DFT results

Task: estimate the DFT (LDA) result for pyrochlore Lu2Ti2O7 (+1% biaxial strain in the (001) plane).
Answer: calculated Eg (direct) 2.487 eV